DFT results

DFT (r2SCAN) gives Cu on Zr's site in ZrO2 (P42/nmc) (remark: the spin is unsure) a number of unpaired spins in charge state +6 of 1, a number of unpaired spins in charge state +5 of 0.0, a number of unpaired spins in charge state -2 of 1 and a number of unpaired spins in charge state -3 of 0.0. DFT (r2SCAN) predicts that a substitutional Cr impurity at the B site in zincblende boron arsenide has a number of unpaired spins in charge state +1 of 2, a number of unpaired spins in charge state 0 of 3, a number of unpaired spins in charge state -2 of 1, a m_loc(Cr), q = +1, PAW-sphere projection of 2.18 μ_B, a m_loc(Cr), q = 0, PAW-sphere projection of 2.56 μ_B and a m_loc(Cr), q = -2, PAW-sphere projection of 0.73 μ_B. DFT (r2SCAN) predicts that a substitutional Mo impurity at the Hf site in polar orthorhombic hafnium oxide (#29) (remark: the spin is unsure) has a number of unpaired spins in charge state -4 of 0.0, a m_loc(Mo), q = +1, PAW-sphere projection of 0.86 μ_B, a m_loc(Mo), q = 0, PAW-sphere projection of 1.70 μ_B, a m_loc(Mo), q = -1, PAW-sphere projection of 2.52 μ_B, a m_loc(Mo), q = -2, PAW-sphere projection of 1.82 μ_B and a m_loc(Mo), q = -3, PAW-sphere projection of 0.98 μ_B. DFT (r2SCAN) predicts that an interstitial Pd atom in alpha-alumina (#167) (remark: the spin is unsure; a lower state may be missing) has a number of unpaired spins in charge state +2 of 2, a number of unpaired spins in charge state +1 of 1, a number of unpaired spins in charge state 0 of 0.0, a number of unpaired spins in charge state -2 of 0.0, a m_loc(Pd), q = +2, PAW-sphere projection of 1.19 μ_B and a m_loc(Pd), q = +1, PAW-sphere projection of 0.68 μ_B. DFT (r2SCAN) predicts that a substitutional Ta impurity at the Si site in beta-silicon nitride (remark: the spin is unsure) has a number of unpaired spins in charge state +1 of 0.0, a number of unpaired spins in charge state 0 of 1, a number of unpaired spins in charge state -3 of 0.0 and a number of unpaired spins in charge state -4 of 1. DFT (r2SCAN) gives Sb on Al's site in zinc-blende AlAs (F-43m) a number of unpaired spins in charge state +2 of 0.0, a number of unpaired spins in charge state +1 of 1, a number of unpaired spins in charge state 0 of 0.0 and a m_loc(Sb), q = +1, PAW-sphere projection of 0.10 μ_B. DFT (r2SCAN) gives a substitutional Cu impurity at the Al site in magnesium aluminate spinel (remark: the spin is unsure) a number of unpaired spins in charge state +2 of 0.0, a number of unpaired spins in charge state +1 of 1, a number of unpaired spins in charge state 0 of 2, a number of unpaired spins in charge state -1 of 1, a number of unpaired spins in charge state -2 of 0.0 and a m_loc(Cu), q = +1, PAW-sphere projection of 0.43 μ_B. r2SCAN+rVV10 gives a substitutional Y impurity at the Mo site in 2H-molybdenum diselenide (remark: the spin is unsure) a number of unpaired spins in charge state -2 of 1, a number of unpaired spins in charge state -3 of 0.0 and a m_loc(Y), q = -2, PAW-sphere projection of 0.06 μ_B. DFT (r2SCAN) gives a substitutional Cd impurity at the Pb site in orthorhombic perovskite lead zirconate (#55) (4h site, CN = 8 (O), d_avg = 2.73 Å) a number of unpaired spins in charge state +1 of 1, a number of unpaired spins in charge state 0 of 0.0 and a number of unpaired spins in charge state -2 of 0.0. DFT (r2SCAN) predicts that a substitutional Nb impurity at the La site in A-lanthanum oxide (remark: the spin is unsure) has a number of unpaired spins in charge state +2 of 0.0, a number of unpaired spins in charge state +1 of 1, a number of unpaired spins in charge state -1 of 1, a number of unpaired spins in charge state -2 of 0.0, a m_loc(Nb), q = +1, PAW-sphere projection of 0.59 μ_B and a m_loc(Nb), q = -1, PAW-sphere projection of 0.64 μ_B. DFT (r2SCAN) predicts that a substitutional As impurity at the F site in trigonal yttrium oxyfluoride has a number of unpaired spins in charge state +4 of 0.0, a number of unpaired spins in charge state +2 of 0.0, a number of unpaired spins in charge state +1 of 1, a number of unpaired spins in charge state 0 of 0.0, a number of unpaired spins in charge state -1 of 1 and a number of unpaired spins in charge state -2 of 0.0. DFT (r2SCAN) predicts that interstitial W in HfZrO4 (Cmmm) (remark: the spin is unsure; a lower state may be missing) has a number of unpaired spins in charge state -4 of 0.0, a m_loc(W), q = +5, PAW-sphere projection of 0.65 μ_B, a m_loc(W), q = +2, PAW-sphere projection of 1.57 μ_B and a m_loc(W), q = +1, PAW-sphere projection of 0.78 μ_B.